DFT-r2SCAN run on La3Pd2AgIn3 [P-62m] finished: unscreened plasma frequency = 3.14 eV, root-mean-square Fermi velocity = 4.05 ×10⁵ m/s, product of resistivity and mean free path = 22.8 ×10⁻¹⁶ Ω m², ħω_p,min = 2.15 eV, maximum plasma energy ħω_p = 4.51 eV, resistivity–mean free path product along the best axis = 11.4 ×10⁻¹⁶ Ω m²
DFT-r2SCAN run on Zr₂Ta₃Ir [P6₃/mmc, no. 194] finished: unscreened plasma frequency = 3.27 eV, root-mean-square Fermi velocity = 3.61 ×10⁵ m/s, product of resistivity and mean free path = 18.1 ×10⁻¹⁶ Ω m², ħω_p,min = 3.16 eV, maximum plasma energy ħω_p = 3.48 eV, resistivity–mean free path product along the best axis = 15.8 ×10⁻¹⁶ Ω m²
DFT-r2SCAN run on PtZn₈ [I4/mmm, no. 139] finished: unscreened plasma frequency = 7.50 eV, root-mean-square Fermi velocity = 11.6 ×10⁵ m/s, product of resistivity and mean free path = 10.7 ×10⁻¹⁶ Ω m², ħω_p,min = 7.13 eV, maximum plasma energy ħω_p = 8.18 eV, resistivity–mean free path product along the best axis = 9.35 ×10⁻¹⁶ Ω m²
DFT-r2SCAN run on TaNbGe₄ [C2/m, no. 12] finished: unscreened plasma frequency = 5.47 eV, root-mean-square Fermi velocity = 8.21 ×10⁵ m/s, product of resistivity and mean free path = 14.2 ×10⁻¹⁶ Ω m², ħω_p,min = 4.39 eV, maximum plasma energy ħω_p = 5.96 eV, resistivity–mean free path product along the best axis = 12.2 ×10⁻¹⁶ Ω m²
DFT-r2SCAN run on Ti₆C₄Sb [Cmcm, no. 63] finished: unscreened plasma frequency = 2.62 eV, root-mean-square Fermi velocity = 3.45 ×10⁵ m/s, product of resistivity and mean free path = 25.8 ×10⁻¹⁶ Ω m², ħω_p,min = 1.97 eV, maximum plasma energy ħω_p = 3.30 eV, resistivity–mean free path product along the best axis = 16.0 ×10⁻¹⁶ Ω m²
DFT-r2SCAN run on Rh₃Ir [P4/mmm, no. 123] finished: unscreened plasma frequency = 9.06 eV, root-mean-square Fermi velocity = 6.24 ×10⁵ m/s, product of resistivity and mean free path = 3.97 ×10⁻¹⁶ Ω m², ħω_p,min = 8.79 eV, maximum plasma energy ħω_p = 9.19 eV, resistivity–mean free path product along the best axis = 3.85 ×10⁻¹⁶ Ω m²
DFT-r2SCAN run on MgCo₂Sn₄ [R3̄m, no. 166] finished: unscreened plasma frequency = 4.62 eV, root-mean-square Fermi velocity = 5.79 ×10⁵ m/s, product of resistivity and mean free path = 13.6 ×10⁻¹⁶ Ω m², ħω_p,min = 2.41 eV, maximum plasma energy ħω_p = 5.39 eV, resistivity–mean free path product along the best axis = 10.1 ×10⁻¹⁶ Ω m²
DFT-r2SCAN run on MnFeSi₄ [P4/mmm, no. 123] finished: unscreened plasma frequency = 2.09 eV, root-mean-square Fermi velocity = 2.58 ×10⁵ m/s, product of resistivity and mean free path = 38.2 ×10⁻¹⁶ Ω m², ħω_p,min = 1.75 eV, maximum plasma energy ħω_p = 2.24 eV, resistivity–mean free path product along the best axis = 32.3 ×10⁻¹⁶ Ω m²
DFT-r2SCAN run on TiRuRh₆ [P4/mmm, no. 123] finished: unscreened plasma frequency = 5.58 eV, root-mean-square Fermi velocity = 4.55 ×10⁵ m/s, product of resistivity and mean free path = 7.87 ×10⁻¹⁶ Ω m², ħω_p,min = 5.57 eV, maximum plasma energy ħω_p = 5.58 eV, resistivity–mean free path product along the best axis = 7.70 ×10⁻¹⁶ Ω m²
DFT-r2SCAN run on V₄SnC₂As [P6̄m2, no. 187] finished: unscreened plasma frequency = 3.59 eV, root-mean-square Fermi velocity = 3.51 ×10⁵ m/s, product of resistivity and mean free path = 15.1 ×10⁻¹⁶ Ω m², ħω_p,min = 2.96 eV, maximum plasma energy ħω_p = 3.87 eV, resistivity–mean free path product along the best axis = 12.8 ×10⁻¹⁶ Ω m²
DFT-r2SCAN run on VFe₆Ge [P4/mmm, no. 123] finished: unscreened plasma frequency = 4.13 eV, root-mean-square Fermi velocity = 3.13 ×10⁵ m/s, product of resistivity and mean free path = 11.3 ×10⁻¹⁶ Ω m², ħω_p,min = 3.26 eV, maximum plasma energy ħω_p = 4.50 eV, resistivity–mean free path product along the best axis = 9.91 ×10⁻¹⁶ Ω m²
DFT-r2SCAN run on LaCu₄Ag₈ [I4/mmm, no. 139] finished: unscreened plasma frequency = 4.38 eV, root-mean-square Fermi velocity = 5.90 ×10⁵ m/s, product of resistivity and mean free path = 16.4 ×10⁻¹⁶ Ω m², ħω_p,min = 3.56 eV, maximum plasma energy ħω_p = 4.74 eV, resistivity–mean free path product along the best axis = 14.5 ×10⁻¹⁶ Ω m²